Task: estimate the LAK + Landauer transport result for H at the Σ11(332)[1-10] STGB in bcc Mo (interstitial occupancy, solute areal density of 4.3×10¹⁴ cm⁻²) (remark: the same calculation in r2SCAN missed its lab check on pure metals' clean boundaries; may not be converged).
Answer: increase in resistance-area product over the clean boundary -0.010 fΩ m², areal resistance 0.947 fΩ m², mean electron reflection probability 52.3 % and Landauer–Büttiker conductance per unit area 0.5520 ×10¹⁵ S/m²